Calculated properties

Ti2Ru3AgAl2 in P4/mmm by r2SCAN -> near-Fermi-level density of states (DOS, window half-width ≈ 0.2 eV) 0.221 states/eV per atom
NbTi₂Se₆ in R3̄, rhombohedral by r2SCAN+D3(BJ) -> calculated band gap Eg 0.00 eV
V₂O₃ in Immm, orthorhombic by PBEsol -> bulk resistivity at room temperature 44.7 μΩ cm; vs measured: V2O3 (corundum, R-3c): resistivity = 400 μΩ cm (300 K, metallic phase, printed as conductivity)
chalcopyrite InLiTe₂ in I4̄2d, tetragonal, +2.4% biaxial (110) strain at constant perpendicular cell length by HSE06 -> calculated band gap Eg 2.13 eV; vs measured: unstrained InLiTe2 (chalcopyrite, I-42d): band gap = 1.46 eV
AlMgAu₆ in Fm3̄m, cubic by WC -> formation energy -0.32 eV per atom
Zn₃Hg₂MgS₆ in Cm, monoclinic by r2SCAN -> mean clamped-ion dielectric constant 5.892, mean long-wavelength refractive index 2.427
MgCa₂O₃ in P3̄m1, trigonal by LDA+U -> calculated band gap Eg 3.89 eV
NaPH₂ in Imm2, orthorhombic by evGW0@r2SCAN -> calculated band gap Eg 4.07 eV